Calculated properties

| crystal | case | functional | remark | result |
|---|---|---|---|---|
| HfO$_2$:Y (Pca2₁, 6.25% cation-site substitution, 1.56% of O sites vacant for charge balance) | (001) film at -1% biaxial strain, one quasi-random Hf30Y2O63 cell, single domain, axis 1 the long one and 3 along the polarization as counted from fluorite | r²SCAN+rVV10 | not checked against measurements | elastic stiffness coefficient c11 (Voigt notation) 424 GPa; elastic stiffness coefficient c22 (Voigt notation) 404 GPa; elastic stiffness coefficient c33 (Voigt notation) 410 GPa; elastic stiffness coefficient c23 (Voigt notation) 140 GPa; elastic stiffness coefficient c13 (Voigt notation) 133 GPa; elastic stiffness coefficient c12 (Voigt notation) 178 GPa |
| Ce-substituted Pca2₁ HfO$_2$, 18.8% of cation sites | stress-free, one quasi-random Hf26Ce6O64 cell, single domain, axis 1 the long one and 3 along the polarization as counted from fluorite | GGA-PBEsol | not checked against measurements | elastic stiffness coefficient c11 (Voigt notation) 346 GPa; elastic stiffness coefficient c22 (Voigt notation) 382 GPa; elastic stiffness coefficient c33 (Voigt notation) 375 GPa; elastic stiffness coefficient c23 (Voigt notation) 141 GPa; elastic stiffness coefficient c13 (Voigt notation) 123 GPa; elastic stiffness coefficient c12 (Voigt notation) 149 GPa |
| wurtzite-structure Ga$_{0.75}$Sc$_{0.25}$N with 4.17% of its cation sites occupied by Gd | stress-free, one quasi-random Ga34Sc12Gd2N48 cell, single domain | LDA | not checked against measurements | elastic stiffness coefficient c11 (Voigt notation) 287 GPa; elastic stiffness coefficient c12 (Voigt notation) 146 GPa; elastic stiffness coefficient c13 (Voigt notation) 125 GPa; elastic stiffness coefficient c33 (Voigt notation) 246 GPa; elastic stiffness coefficient c44 (Voigt notation) 74 GPa |
| GaN (wurtzite), Mg content 8.33% and Ti content 8.33% of cation sites | stress-free, one quasi-random Ga40Mg4Ti4N48 cell, single domain | LDA | not checked against measurements | elastic stiffness coefficient c11 (Voigt notation) 332 GPa; elastic stiffness coefficient c12 (Voigt notation) 139 GPa; elastic stiffness coefficient c13 (Voigt notation) 109 GPa; elastic stiffness coefficient c33 (Voigt notation) 343 GPa; elastic stiffness coefficient c44 (Voigt notation) 86 GPa |